Relaxed structures from a DFT study of these cases:
- bulk polar (Pca21) ZrO2; stress-free
- bulk hcp Ru; stress-free
- a shorted capacitor of polar (Pca21) ZrO2 (111) between Ru(0001) electrodes; 6 cation planes thick, hcp Ru strained to fit the film, abrupt single-domain model

They can include metastable forms, forms that only their symmetry keeps from distorting, and reference structures, such as a clean host or a free molecule. Many lattices were held, and may come from another functional. Learned potentials proposed many of the starting structures, and made any amorphous part.

A periodic stack of film and electrode (47 O, 42 Ru and 24 Zr atoms), relaxed in r2SCAN+rVV10 with its third lattice vector free:
113
Lattice="-3.5037 6.2559 0 -7.3049 0 0 1.6906 1.8051 30.7799" pbc="T T T"
Zr -8.98 3.216 0.135
O -3.559 1.99 0.498
O -9.052 5.42 0.937
O -6.93 2.91 0.968
O -0.634 0.404 1.73
O -4.599 3.78 1.945
O -6.837 6.251 2.092
O -1.846 3.213 2.263
O -5.495 1.159 2.84
Zr -3.56 2.053 2.754
Zr -7.298 2.101 2.885
Zr -8.69 5.292 2.971
Zr -5.173 5.36 3.075
O -6.982 4.118 3.522
O -1.725 1.23 3.85
O -3.194 5.107 3.909
O -4.09 2.543 4.67
O -8.106 5.854 4.984
O -6.85 2.127 5.112
O -5.35 5.352 5.23
Zr -7.033 4.162 5.749
O -1.693 3.292 5.768
Zr -3.479 4.25 5.829
Zr -1.391 1.158 5.935
Zr -5.163 1.227 6.032
O -3.177 6.256 6.503
O -5.205 3.361 6.776
O -3.197 0.991 6.886
O -7.609 4.695 7.644
O -0.758 1.758 7.953
O -3.033 4.282 8.059
O -5.352 1.212 8.208
O -5.184 5.479 8.667
Zr -4.87 3.299 8.805
Zr -3.247 6.308 8.77
Zr -7 6.357 8.839
Zr -1.355 3.376 9
O -3.151 2.13 9.388
O -6.665 3.262 9.773
O -8.706 5.431 9.831
O -0.359 0.638 10.718
O -4.221 3.947 10.725
O -6.434 6.455 11.109
O -1.478 3.205 11.268
O -5.154 1.312 11.374
Zr -3.323 2.251 11.572
Zr -6.827 2.35 11.684
Zr -8.315 5.43 11.923
Zr -4.785 5.41 11.992
O -6.582 4.312 12.433
O -2.831 5.367 12.767
O -4.055 3.059 13.23
O -6.784 1.989 13.683
O -7.701 6.332 13.726
O -5.043 5.916 14.044
O -1.285 3.713 14.33
Zr -3.226 4.424 14.74
Zr -5.017 1.583 14.826
Zr -6.846 4.717 14.842
Zr -1.074 1.579 15.006
O -3.044 2.098 15.333
O -5.149 3.656 15.367
O -2.74 6.471 15.425
Ru -3.126 1.805 17.42
Ru -7.307 5.39 17.427
Ru -9.423 7.031 17.408
Ru -0.553 2.698 17.465
Ru -5.225 3.627 17.451
Ru -2.537 4.457 17.521
Ru -4.672 6.272 17.499
Ru -0.068 1.19 19.509
Ru -4.757 2.069 19.457
Ru -2.109 2.971 19.522
Ru -6.789 3.898 19.506
Ru -4.145 4.758 19.525
Ru -1.519 5.654 19.547
Ru -6.2 6.553 19.502
Ru -3.201 1.787 21.59
Ru -0.542 2.686 21.596
Ru -5.231 3.562 21.589
Ru -2.595 4.473 21.611
Ru -7.265 5.369 21.601
Ru -4.645 6.261 21.604
Ru -9.313 7.163 21.596
Ru -4.748 2.069 23.734
Ru -2.096 2.968 23.718
Ru -6.801 3.866 23.733
Ru -4.166 4.751 23.714
Ru -1.521 5.663 23.742
Ru -6.212 6.533 23.731
Ru -3.555 7.445 23.745
Ru -3.162 1.796 25.806
Ru -5.236 3.576 25.805
Ru -2.597 4.468 25.799
Ru -4.618 6.244 25.824
Ru -0.559 2.665 25.857
Ru -7.293 5.34 25.859
Ru -2.009 7.149 25.889
Ru -2.095 2.943 27.828
Ru -4.123 4.76 27.793
Ru -6.172 6.514 27.801
Ru -4.633 2.178 27.85
Ru -6.779 3.796 27.866
Ru -1.576 5.637 27.915
Ru -3.651 7.401 27.943
O -6.163 6.269 29.77
O -3.975 2.847 29.941
O 0.609 3.406 29.911
O -1.621 5.984 30.023
O -3.806 7.144 30.329
Zr -3.525 4.973 30.632
Zr -1.846 7.995 30.636
Zr -5.673 8.034 30.686
